First-principles data

| crystal | system | method | remark | ε(0/-1) − E_VBM (monolayer WSe2) [eV] |
|---|---|---|---|---|
| Se vacancy near the interface of amorphous HfO2 on monolayer WSe2 | 1.6 Å into the monolayer WSe2 from interface 2, at a site bonded to 3 W | TASK | one site in one model; the same calculation in HSE06 missed its lab check | 1.19 |